{"compound": "RbCsZn2As2", "space_group": "P-3m1, trigonal", "method": "DFT-PBEsol", "B_0 [GPa]": 34}